| Formula | Space group | Case | Method | Result |
|---|---|---|---|---|
| Rb$_{2}$SnCl$_{6}$ (rubidium hexachlorostannate) | Fm-3m, no. 225 | (331) facet, terminated by 2 Cl (out of RbCl$_{3}$) over RbCl (out of RbCl$_{3}$) and Sn, from the bulk band edges | HSE06 hybrid DFT | ionisation energy 8.19 eV |
| SrGaMoO$_{5}$(110) surface | C2/c, no. 15 | terminated by O over Sr, from the bulk band edges | r2SCAN+U | EA 3.21 eV |